Calculated properties

| formula | space group | system | theory | remark | net spin moment [Bohr magnetons per atom] | measured |
|---|---|---|---|---|---|---|
| VSe2 | Pnma | on the lattice of HfSe2 | PBEsol | - | 0.40 | - |
| MgV2Br6 | C2/m | - | rVV10 | not the ground state | 0.67 | - |
| MnFeIn2 | P4/mmm | - | r2SCAN | - | 1.53 | - |
| MoGaO3 | P21/m | - | rVV10 | not the ground state | 0.60 | - |
| LaCoNiP2 | I-4m2 | -1% (001) biaxial strain | r2SCAN | - | 0.32 | - |
| CoSiO3 | Pmma | - | PBEsol | - | 0.60 | - |
| Cu3Au-type MnPt3 | - | +2% (111) biaxial strain | HSE06 | - | 1.28 | unstrained MnPt3 (Cu3Au type, Pm-3m): saturation moment per atom = 1.03 μB (77 K) |
| VSnS3Te | P3m1 | - | r2SCAN+D3(BJ) | - | 0.22 | - |
| CrRu2Sn | R-3m | - | PBEsol+SOC | - | 0.00 | - |
| CaMnSe2O8 | C2/m | on the lattice of CaMnS2O8 | PBEsol | - | 0.42 | - |
| Rb2VCl3F | Immm | +2.4% uniaxial strain along [001] | PBE0-1/3 | not the ground state | 0.43 | - |
| Rb4RuO4 | C2/m | - | WC | - | 0.22 | - |
| NiWO4 | P2/c | +1.5% (010) biaxial strain | PBEsol | not the ground state | 0.33 | - |
| Ti3Cu4 | I4/mmm | +2% (001) biaxial strain | PBEsol | - | 0.04 | - |
| Co4Si | I4/m | uniaxial strain ∥ [001]: -1.5%, transverse dimensions constant | HSE06 | - | 1.37 | - |
| Mo2Ru3Ni | P-6m2 | shear strain of +6.75% between the [11-20] and [1-100] directions | r2SCAN | - | 0.14 | - |
| LaCo2NiCu2 | Cccm | - | WC | - | 0.44 | - |
| AgCoP | F-43m | - | r2SCAN+rVV10 | - | 0.55 | - |
| SrCoS2O8 | C2/m | at the lattice parameters of BaCoS2O8 | PBEsol+SOC | - | 0.25 | - |
| CoNi2Al | R-3m | on the lattice of CoNi2Cu | r2SCAN+rVV10 | - | 0.68 | - |
| MnAg3S4 | I-42m | - | PBEsol | - | 0.25 | - |
| NiAgC4N4 | Cmcm | - | PBEsol+SOC | - | 0.00 | - |
| YNiSb | P63/mmc | at the lattice parameters of YNiAs | WC | - | 0.00 | - |
| BeMn3Te4 | P3m1 | - | r2SCAN | not the ground state | 1.88 | - |
| CdMnSn | P4/nmm | - | HSE06 | not the ground state | 0.00 | - |
| V3MoO6 | R3 | - | r2SCAN+D3(BJ) | doubtful | 0.30 | - |
| Hf2TaVS4Se4 | C2/m | - | r2SCAN+rVV10 | - | 0.17 | - |
| Sr2YFeO6 | Fm-3m | - | HSEsol | not the ground state | 0.30 | - |
| PdV | Pm-3m | - | HSEsol | - | 1.48 | - |
| L12 Co3Pt | - | - | HISS | doubtful: the cell isn't fully relaxed | 1.64 | - |
| Sn2MoSiO6 | R3 | - | r2SCAN | - | 0.20 | - |
| TiCo2Al2 | I4/mmm | - | PBEsol | - | 0.50 | - |